DFT results

Within DFT (PBEsol), the (100) surface of Ru2GeSi in P21 (14.3 Å film) is found to have a mean distance to the closest neighbouring atom of 2.425 Å, a film thickness (nucleus to nucleus) of 12.79 Å and a closest atom–atom distance of 2.380 Å.
Within PBE+D3(BJ), MoReSe4 in Pmma is found to have an average DOS within approximately ±0.4 eV of the Fermi level of 0.382 states/eV per atom.
Within DFT (r2SCAN), CeCo2Si2 in I4/mmm is found to have an average DOS within approximately ±0.4 eV of the Fermi level of 1.044 states/eV per atom.
AuGaTe2 in P3m1 was studied in PET-OMat-S (machine-learned potential), where its lowest Γ-point phonon frequency excluding acoustic modes (imaginary reported as negative) equals 27.60 cm⁻¹.
Within SevenNet-l3i5 (machine-learned potential), a neutral vacancy on the O sublattice in ZnAl2O4 spinel (28-atom cell, from the pure elements) is found to have a defect formation enthalpy ΔH_f of 6.2 eV.
Within PBE+D3(BJ), the Si2CGe(10-10) surface in P6_3mc (11.8 Å film) is found to have an average DOS within approximately ±0.2 eV of the Fermi level of 0.264 states/eV per atom.
KZnP in P63/mmc (under -1% of biaxial strain in the (0001) plane) was studied in PBE0, where its calculated maximum gap around the Fermi energy equals 2.309 eV and its calculated highest occupied to lowest unoccupied eigenvalue gap equals 2.309 eV.
the TiNbGe2(010) surface in Cmmm (4.7 Å film) was studied in DFT (r2SCAN), where its average DOS within approximately ±0.2 eV of the Fermi level equals 0.602 states/eV per atom.